When the band of the Si-O stretch of O bonded to Mo and Si (one mode per cell) at the reacting site after the step MoO2Cl2 → MoO2Cl* + Cl* on adsorbate-free Si(100) with tilted dimers in a p(2×2) arrangement (1.2 nm² per periodic cell) is calculated with rev-vdW-DF2 (remark: the product may have lower forms), the harmonic frequency ω is 730 cm-1.

We ran one-shot HSE06 on r²SCAN+rVV10 orbitals and geometries on a free-standing (101) film of 8 cation layers cut from tetragonal (P42/nmc) HfO2 (indexed on a 3.6 × 3.6 × 5.2 Å cell, with 4 × (O replaced by 2 F) on each face per 45 Å² cell) (remark: not checked against measurements; it may have no barrier to the lower form; only metastable; the k-mesh can miss a band edge) and found that its surface ionization potential on the side where the vacuum level lies higher is 10.49 eV, its IP (surface with the lower vacuum level) is 10.45 eV, its electron affinity (EA) at the higher-vacuum-level face is 4.28 eV and its electron affinity relative to the lower of the film's two vacuum levels is 4.24 eV.

We ran rev-vdW-DF2 on r²SCAN+rVV10 geometries on one lead atom on an unsupported 1T-phase PtS2 monolayer with one sulfur vacancy on the upper side (remark: the same calculation in r2SCAN+rVV10 missed its lab check; may not be converged) and found that its energy at the top of the pass-through barrier, relative to the atom far from the sheet is -0.85 eV and its relative energy of the pass-through transition state (zero: adatom on pristine sheet) is 0.88 eV.

We ran r²SCAN+rVV10//rev-vdW-DF2 on the dissociation of adsorbed HCOOH to adsorbed COOH and H on Rh(211) with 1.7 preadsorbed acetylacetonate ligands per nm² (1.78 nm² cell, acac: acetylacetonate) (remark: not checked against measurements; the slab's lower magnetic state isn't used) and found that its ΔE of reaction with adsorbates at infinite separation is -1.05 eV.

When NO adsorbed on Mo(110) precovered with 1.1 PhMe per nm² (slab cell with a surface area of 1.75 nm²) is calculated with rev-vdW-DF2, the nearest surface Mo distance from adsorbate N is 1.99 Å, the nearest surface Mo distance from adsorbate O is 2.06 Å and the N–O bond length in the adsorbate is 1.49 Å.

We ran DD-r²SCAN on strontium substituting for gallium in β-Ga2O3 (Ga site type: 6 × O at mean 2.00 Å, spin polarization 1 μB at q = 0 and 0 μB at q = -1) (remark: the same atoms are lower as another defect) and found that its ΔQ in the one-dimensional configuration coordinate diagram (0/-1) is 2.78 amu^½ Å and its ΔR_max between charge states 0 and -1 is 0.22 Å.

When a C atom (bonded to 2 O and C, and to C of the surface) of intact adsorbed acetic acid on diamond(100)-2×1, clean, symmetric-dimer model (adsorbed at an areal density of 0.99/nm²) is calculated with r²SCAN on r²SCAN+rVV10 geometries (remark: a lower magnetic state wasn't used; at best metastable, as a reacted form is lower), the atoms-in-molecules (AIM) charge on C in the ground state is 1.00 e, the atoms-in-molecules (AIM) charge on C with the core vacancy present and its charge counted is -0.02 e and the extra electrons in the adsorbate's Bader volumes with the core hole relative to the ground state (overestimate of charge transfer) is 0.64.

When the recoil ejection of Br from the surface of initially clean Cu(110) with 11.2 Br atoms added per nm² (primary knock-on atom Br in the topmost position, 2 Br–Cu bonds to the slab, directed along the normal toward vacuum, 0.72 nm² cell, 0 K) is calculated with r2SCAN (remark: this method missed its lab check on differences between elements' cohesive energies), the neutral Br removal energy at frozen geometry is 3.70 eV.